Computed values

Calculations on the band of the Si-H stretch of SiH2 bonded to two Si (the higher in wavenumber of 2 such; one mode per cell) at the reacting site before the step Cl* + H* → HCl(g) (with both atoms from the first of two neighbouring top atoms that aren't dimerised (SiH-Cl and SiH-H); each site atom also has an outer H) on otherwise H-terminated Si(001)-2×1 (2.4 nm² supercell) with rev-vdW-DF2 (remark: not checked against measurements) yield an infrared intensity per cell for polarization perpendicular to the surface of 3.1 km/mol. With DFT-PBEsol, we obtain for the band of the C-C stretch of CH bonded to two C and Ru (mixed with the bend of CH bonded to two C and Ru; the lower in wavenumber of 2 such; 2 modes per cell) at the reacting site after the step O-H* + Ru(EtCp)(dmpd) → O-Ru(EtCp)* + Hdmpd (dmpd = 2,4-dimethylpentadienyl) on (101) surface of α-cristobalite SiO2 with 4.9 Q³ silanols/nm² (1.6 nm² supercell) (remark: not checked against measurements; the product may have lower forms) an infrared intensity per cell for polarization perpendicular to the surface of 2.2 km/mol. With DFT-PBEsol, we obtain for the band of the Si-F stretch of F bonded to Si (mixed with the motion of the slab's own bonds; 9 modes per cell) on β-Si3N4(0001) with 6.0 F and 6.0 NH per nm² (1.5 nm² supercell) (remark: not checked against measurements) an infrared intensity per cell for polarization perpendicular to the surface of 260 km/mol.